Q: What does r²SCAN+rVV10 give for ScCp3 adsorbed on α-cristobalite SiO2(101) with 4.9 single silanols per nm² (adsorbed without dissociation, 0.61/nm²) (remark: this method missed its lab check; partly dissociated, with a bond stretched by over 18%)?
A: The E_slab+ads − E_slab − E_ads,free is -1.23 eV.